Calculated properties

Q: What does r2SCAN+rVV10 give for the reaction O-SiH2I* + OH → O-SiHI* + H2O (hydrogen abstraction by a radical; following O-H* + SiH2I2 → O-SiH2I* + HI; the grafted Si is bonded to one O of the surface) on (101)-oriented alpha-cristobalite SiO2 with a silanol number of 4.9 OH/nm2 (all single silanols) (calculated in a cell of 1.63 square nanometers)?
A: The slab HOMO energy vs. vacuum before reaction is -7.12 eV, the pre-reaction slab LUMO (vs. vacuum) is -1.46 eV, the energy of the slab's highest occupied state with respect to vacuum after reaction and desorption of any gaseous byproduct is -5.73 eV and the E_LUMO of the reacted slab vs. vacuum (any gas-phase product removed) is -3.41 eV.